Bi1 O6 Sb1 Sr2 (#12)
functional: r2SCAN
density-of-states mass of conduction electrons: 0.45 m_0
effective conduction band density of states (300 K): 7.7e+18 cm⁻³
spacing of the two lowest CBs: 1.99 eV
hole effective mass: 1.1 m_0
valence-band density-of-states effective mass: 2.7 m_0
N_v at 300 K: 1.1e+20 cm⁻³

Co2 Cr1 O24 P6 V3 (#1)
functional: r2SCAN+U
volume per atom: 12 Å³ per atom

Gd2HfO5 (Pnma)
functional: r2SCAN
incompressibility: 129 GPa

Ca2Pt3ZnSi4 (P-4m2)
functional: r2SCAN
calculated electronic band gap E_g with SOC included: 0.00 eV